DFT results

When the (11-20) surface of Pd2Cu7 [P-31m] (4.5 Å film) is calculated with r²SCAN, the E_vac − E_F is 4.69 eV.